Computed values

Compound  Space group  System  Method  Remark  Result  experimental value
Ru5Co3  P3m1  (11-20) surface, 6.6 Å film  HSE06  doubtful: the cells may be in different spin or electronic states, so their differences needn't come from the stated change  DOS near E$_{F}$ (about ±0.2 eV) 0.487 states/eV per atom; spin polarization near the Fermi level -15.45 %; largest local spin magnetic moment μ$_{spin}$ 2.213 μB  -
tetragonal YbNi$_{2}$P$_{2}$  I4/mmm, no. 139  (100)-oriented surface, 11.5 Å thick  GGA-PBEsol  -  surface energy σ 1.7 J/m^2  -
trigonal ordered NaSe$_{0.25}$S$_{0.75}$  P3m1, no. 156  -  SevenNet-0 (machine-learned potential)  -  polycrystalline shear wave velocity 2.069 km s⁻¹; elastic Debye temperature θ$_{D}$ 239.9 K  -
tetragonal TiNbRu$_{6}$  P4/mmm, no. 123  neutral ruthenium vacancy (next to 4 Nb and 8 Ru), supercell of 32 atoms  HSE06  -  DOS near E$_{F}$ (about ±0.4 eV) 0.909 states/eV per atom  -
tetragonal Mg$_{4}$GaSn$_{5}$  P4/mmm, no. 123  -  HSE06  -  calculated VBM–CBM gap 0.0 eV  -
tetragonal BaPdSi$_{3}$  I4mm, no. 107  -  r2SCAN+SOC  -  cell volume per atom 20 A^3/atom  -
U2O2Te  I4/mmm  (101) surface, 3.7 Å film  r²SCAN  -  CBM depth below vacuum 2.1 eV  -
monoclinic Ir$_{3}$Cu  C2/m, no. 12  -  HSE06  -  DOS near E$_{F}$ (about ±0.4 eV) 0.540 states/eV per atom  -
cubic ZrFeCo$_{4}$  F$\bar{4}$3m, no. 216  platinum substitutional on iron, 1 out of 4  r²SCAN  -  lattice constant a 6.755 angstrom; average distance from the dopant site to its 16 nearest neighbors 2.831 angstrom; change in cell volume per atom 0.815 %  -
monoclinic Hf$_{3}$Se$_{4}$  C2/m, no. 12  (010)-oriented surface, 8.9 Å thick  r²SCAN  -  DOS near E$_{F}$ (about ±0.2 eV) 0.525 states/eV per atom  -
β-TaNO  P2$_{1}$/c, no. 14  phosphorus substitutional on nitrogen, doped with 4.17% phosphorus  r2SCAN+rVV10  -  calculated largest E$_{g}$ near the Fermi energy 1.621 eV; calculated gap between the highest occupied and lowest unoccupied levels 1.621 eV  undoped TaNO (P21/c): band gap = 2.4 eV
Ru4Ir  P-6m2  Co substituting for Ru (site 4 of 5), 4.17% Co  r2SCAN-L  -  DOS near E$_{F}$ (about ±0.4 eV) 0.896 states/eV per atom  -